Calculated properties

With r²SCAN0, we obtain for CdHg2S3 (Cc) a calculated smallest direct gap of 1.691 eV and a median optical excitation energy of 6.345 eV.